{"compound": "amorphous SiO2 with 4.1 OH per nm²", "system": "reaction O-[C4H12NSi]* + Hf(OtBu)4 → O-Hf(OtBu)3* + [C4H12NSi]OtBu (Hf(OtBu)4 = tetrakis(tert-butoxo)hafnium) at a full inhibitor layer of bis(dimethylamino)dimethylsilane (bound by SiMe2(NMe2)2 + H* → SiC4H12N* + C2H7N; 2.1 per nm²), 1.45 nm² cell", "method": "optB88-vdW//r²SCAN+rVV10", "remark": "not checked against measurements; crowded by its periodic images; one patch of a glass that a learned potential made; the slab has a lower form", "barrier height measured from the adsorbed state [eV]": 3.07}